Computed values

hexagonal ZnO (P63mc) with Mo substituting for 6.25% of the Zn atoms (2.6×10²¹ cm⁻³), periodic charge-neutral dopants, lattice of the undoped crystal from r2SCAN, site point group m, no spin-orbit coupling by LAK on r2SCAN geometries (remark: not checked against measurements; another form is close in energy, and other methods may prefer it) -> mean energy of the second-lowest majority-spin Mo d level in the conduction band above the valence band edge 3.91 eV, onset of the second-lowest majority-spin Mo d-derived conduction-band level above the VBM 3.46 eV, E$_{top}$ of the second-lowest majority-spin Mo d conduction-band level − E$_{VBM}$ 5.32 eV, occupation of the second-lowest majority-spin Mo d level in the CB 0.0 %, Mo weight of the second-lowest majority-spin Mo d level in the CB 55 %